wurtzite AlN, boron-oxygen pair (B_Al–O_N), charge state 0, total spin 1/2, point group approx. Cs by HSE06 -> total spin population on the Al atoms 0.26 electrons, total spin population on the B atoms 0.49 electrons, total spin population on the N atoms 0.25 electrons, total spin population on the O atoms 0.00 electrons
α-Al2O3 in R-3c, Cl on O's site next to Si on Al's site, charge -1, spin 1/2, about C1 symmetry by DD-PBE0 on HSE06 geometries -> total spin population on the Al atoms 0.07 electrons, total spin population on the Cl atoms 0.07 electrons, total spin population on the O atoms 0.30 electrons, total spin population on the Si atoms 0.55 electrons